First-principles data

The complex formed by Cl in an interstitial position and a substitutional S atom in diamond cubic Si (space group Fd-3m, #227) (charge 0, spin 1/2, about Cs symmetry, nucleus: S with 2 Si at 2.18 Å, part of the defect, 3.28 Å from the atom with the most spin) was studied in DD-PBE0 on HSE06 geometries (remark: the isotropic part lacks core polarization), where its ³³S hfcc a_iso equals 21.4 MHz and its uniaxial hyperfine constant (A∥ − a)/2 of sulfur-33 equals 1.02 MHz.